Computed values

Within GGA-PBE, InGa₅P₆ in P3m1, #156 is found to have an elastic constant C13 of 30.27 GPa, an elastic constant C33 of 166.2 GPa and an elastic constant C44 of 37.61 GPa.

Within rev-vdW-DF2, AgCuNiSn in Pm, #6 (remark: doubtful: it includes the strain energy of another functional's geometry) is found to have a formation energy of 0.03 eV/atom.

The point defect Sn_Si (8-fold site) in Ca₅Si₃ in Fmmm, #69 (1 out of 12) was studied in GGA-PBE (remark: doubtful), where its density of states within about 0.4 eV of the Fermi level equals 0.401 states/eV per atom.

WGeSi in Cm, #8 was studied in GGA-PBEsol, where its shortest distance between two atoms equals 2.613 Å.